At the HSE06 level, ordered Hf<sub>0.875</sub>Ti<sub>0.125</sub>O<sub>2</sub> (P-1) shows a net spin moment of 0.00 Bohr magnetons per atom.

According to vdW-DF3-opt2, the lanthanum iodide LaI<sub>2</sub> (I4/mmm) has a net spin moment of 0.00 Bohr magnetons per atom.

According to r²SCAN, Zr2Al3 (Fdd2) has a net spin moment of 0.00 Bohr magnetons per atom.

At the HSEsol level, CuAu-I ordered In<sub>0.5</sub>Ga<sub>0.5</sub>As shows a net spin moment of 0.00 Bohr magnetons per atom.